crystal, system, method, remark, result
Be-doped rock-salt MgO (1 Be replacing Mg in 16 formula units), "(111) film clamped to the lattice of VN, space group Cm, pseudocubic axes a ≤ b ≤ c", PBEsol, the same calculation in PBEsol on the r2SCAN+rVV10 structure missed its lab check, optical dielectric constant ε_opt (E ∥ a) 3.16; ε^∞_bb 3.16; optical dielectric constant along the c axis 3.16
gaseous Pt(PF3)2, name: bis(trifluorophosphine)platinum, ωB97X-D3(BJ), -, distance from central Pt to ligand P 2.186 Å; ∠P–Pt–P 151 deg
decomposition of adsorbed Si₂H₆ to 2 SiH₃* on tetragonal MoSi₂(112) terminated by Si, -, rev-vdW-DF2, this method missed its lab check; DFT didn't follow the whole path, forward activation barrier from the adsorbed reactant 0.57 eV; energy of the activated complex relative to the reactant in the gas phase 0.18 eV
SiHCl₃* ⟶ SiCl₃* + H* at the Ni-terminated (100) facet of δ-phase Ni₂Si (lattice constants b < a < c), -, rev-vdW-DF2, this method missed its lab check; it probably has a faster way to split, forward activation barrier from the adsorbed reactant 0.04 eV; energy of the activated complex relative to the reactant in the gas phase -1.53 eV